DFT results

Formula	Space group	System	Method	Remark	Result	observed
Ga4Se3S	C2/m	sheet, 1 layer	r²SCAN+D3(BJ)	doubtful	hole effective mass m_h* harmonically averaged over directions 3.008 m₀	-
Tb₂O₃	P3̄m1	-	rMS-RPBEl	-	total magnetic moment per atom 2.40 μ_B/atom	-
MgZn₂F₆	P3̄1m	(101̄0) surface plane, 8.8 Å thick film	HSE06 hybrid DFT	-	mean NN distance 1.966 Å; film thickness measured between the outermost atomic centers 7.498 Å; minimum interatomic distance 1.886 Å	-
alpha-Co₂Si	-	-	DFT (PBEsol)	-	average DOS within approximately ±0.4 eV of the Fermi level 0.991 states/eV per atom; spin polarisation in the vicinity of the Fermi level -4.07 %; largest on-site spin moment 0.303 μB	-
Sc₂Te₃	R3̄	(112̄0) surface plane, 14.1 Å thick film	HSE06 hybrid DFT	-	IP 5.93 eV	-
Y₅CS₅	C2/m	(100) surface plane, 17.2 Å thick film	DFT (PBEsol)	-	E_vac − E_F 3.45 eV	-
C15 TiCo2	Fd-3m	Au substituting for Co, 1 in 16	r2SCAN meta-GGA	doubtful	cell spin magnetic moment 13.3 μB	-
GaAl₃P₃As	-	(11-20) film, thickness: approx. 10 Å, indexing: ordered cell	HISS+SOC	-	electron affinity (EA) 3.73 eV	-
hcp Au	-	-	LDA (VWN)	doubtful	average DOS within approximately ±0.4 eV of the Fermi level 0.328 states/eV per atom	-
PdPt₃Ni₆	Pm	-	r2SCAN meta-GGA	-	heat of formation -0.07 eV atom⁻¹	-
AgP2BiS6	P-1	As substituting for S (site 2 of 6), 1 in 24	r2SCAN meta-GGA	-	cell spin magnetic moment 1 μB; largest on-site spin moment 0.299 μB	-
Ni₆Co₃Cu₂Al	Immm	-	r2SCAN meta-GGA	doubtful: it includes the strain energy of another functional's geometry	heat of formation -0.06 eV atom⁻¹	-
MgCdZnS₃	P6₃mc	-	PET-OMAD-S (machine-learned potential)	-	lowest optical phonon frequency at Γ (imaginary shown as negative) 26.34 cm⁻¹	-
CdHgS₂	Pmc2₁	-	r2SCAN meta-GGA	-	V/N 25.7 Å³/atom	-
Ta₅Mn₄Rh	P4/mmm	(101) surface plane, 11.8 Å thick film	r2SCAN meta-GGA	-	spin polarisation in the vicinity of the Fermi level -2.69 %	-
ScAsS	P4/nmm	(100) surface plane, 7.3 Å thick film	DFT (PBEsol)	-	IP 5.06 eV	-
HfCo₆Ge₄Si₂	P312	-	HSE06 hybrid DFT	doubtful: the cells may differ in a second way, such as a distortion that only some of them made, so their differences needn't come from the stated change	average DOS within approximately ±0.4 eV of the Fermi level 0.309 states/eV per atom	-
WSi₇C₈	Pm	N atom occupying a C lattice site (site 2 of 8), 1 in every 16 substituted	rVV10	doubtful: it includes the strain energy of another functional's geometry	substitutional energy -0.33 eV	-
chalcopyrite-type CuPN₂	-	Co atom occupying a P lattice site, 1 in every 8 substituted	PBEsol+DMFT	-	largest screened d-shell local moment in the paramagnetic phase 1.109 μB; max. instantaneous d moment 1.766 μB	-
Cd2Hg2ZnS5	I-4m2	(100) surface, 8.1 Å film	r²SCAN+SOC	doubtful: it includes the strain energy of another functional's geometry	surface energy 0.37 J/m²	-
Cd₅S₄Se	R3̄m	-	r²SCAN+D4	-	calculated direct gap E_g,dir 0.725 eV	-
RuRh₂Pt	P4mm	(110) surface plane, 3.8 Å thick film	DFT-LDA	doubtful: it includes the strain energy of another functional's geometry	surface energy 3.15 J/m²	-
Mg₂ZrTiN₄	P2/m	Sc atom occupying a Zr lattice site, 1 in every 4 substituted	rev-vdW-DF2	-	calculated max. energy gap near E_F 0.744 eV; calculated energy gap between occupied and unoccupied states 0.000 eV	-
rock-salt ZnSe	-	-	HSE06 hybrid DFT	-	VRH Poisson's ratio 0.269; polycrystalline P-wave velocity 4.652 km s⁻¹; v_t (polycrystal) 2.615 km s⁻¹; θ_D from the mean sound velocity 324.9 K	ZnSe (F-43m): Poisson's ratio = 0.28 (polycrystal, CVD), longitudinal speed of sound = 4.27 km/s (298 K), transverse speed of sound = 2.46 km/s, Debye temperature = 271 K
MgCdSeTe	R3m	-	MS-B86bl	-	V/N 31.4 Å³/atom	-
Cu₂CdGeSe₂Te₂	Fmm2	Bi atom occupying a Te lattice site, 1 in every 8 substituted	DFT-LDA	-	average DOS within approximately ±0.4 eV of the Fermi level 0.199 states/eV per atom	-
CuGaAl	P4/nmm	-	HSE06 hybrid DFT	-	average DOS within approximately ±0.4 eV of the Fermi level 0.235 states/eV per atom	-
GeSb₂Te₄	-	neutral Ge vacancy in a sheet, simulation box of 28 atoms	r2SCAN meta-GGA	doubtful	E_vac − E_F 5.40 eV	-
RuPtNi2Al4	P4/mmm	Ag substituting for Pt, 1 in 4	r2SCAN meta-GGA	-	substitutional energy 2.56 eV	-
Mg₃Al₂Se₆	R3	-	r2SCAN meta-GGA	-	calculated max. energy gap near E_F 2.753 eV; calculated energy gap between occupied and unoccupied states 2.753 eV	-
La₂YLuO₆	P2₁/c	Ba atom occupying a La lattice site, 1 in every 8 substituted	HSE06 hybrid DFT	-	calculated max. energy gap near E_F 5.144 eV; calculated energy gap between occupied and unoccupied states 1.160 eV; cell spin magnetic moment 1 μB; largest on-site spin moment 0.759 μB	-
Nb3VO10	P1	-	r2SCAN meta-GGA	-	V/N 13.5 Å³/atom	-